SrMgTiPt2 (I-4m2), (100) surface, 4.3 Å film | r²SCAN+SOC | vacuum work function 3.06 eV
Cs2TaBr6 (Fm-3m), neutral Ta vacancy, 36-atom cell, from the pure elements | r2SCAN meta-GGA | E$_{form}$ 3.58 eV
Mn1 Ni1 S1 Te1 (R3m), neutral Ni-on-S antisite, 28-site supercell, all Δμ = 0 relative to the elemental phases | PET-OMat-S (machine-learned potential) (remark: doubtful: it includes the strain energy of another functional's geometry) | E$_{form}$ 2.64 eV
Ba2 Ca1 O6 Sr3 (C2) | DFT (PBEsol) (remark: doubtful) | hole effective mass (harmonic mean over directions) 1.510 m0